Calculations on the (101) surface of Ni2Be in I4/mmm with DFT (r2SCAN) yield a surface formation energy of 2.66 J/m2.
With DFT (r2SCAN), we obtain for a (102) slab of strontium zirconium nitride SrZr2N3 in Pnma a surface formation energy of 0.79 J/m2.
Calculations on rhombohedral Al4C3 in R-3m (anion: C) with DFT (r2SCAN) yield an energy change on hydrolysis to give CH4 of -3.09 eV per H₂O.
Calculations on the bismuth manganese oxide BiMn2O6 in P-31m with hybrid DFT (HSE06) yield a calculated band-gap energy of 0.00 eV.
With r2SCAN+rVV10, we obtain for a (100) slab of ruthenium tantalum germanide Ru2TaGe in I4/mmm an electron work function of 4.52 eV.
Calculations on the wurtzite-derived zinc titanium nitride (110) surface with r2SCAN+rVV10 yield a surface formation energy of 1.88 J/m2.
Calculations on the ordered Ta0.5Nb1.5Se (001) surface in C2/m with DFT (r2SCAN) (remark: on (001), next to Nb) yield a ΔE‡_diss from H2(g) (r²SCAN) of 0.27 eV, an Ea(H2* dissociation, r2SCAN) of 0.61 eV, a r2SCAN transition-state energy for H2 dissociation of 0.27 eV and a r2SCAN dissociative adsorption energy of H2 (adjacent fragments) of 0.20 eV.
With DFT (r2SCAN), we obtain for the Ca-Au-Pb compound Ca2Au2Pb in P4/mbm a B0 of 55 GPa.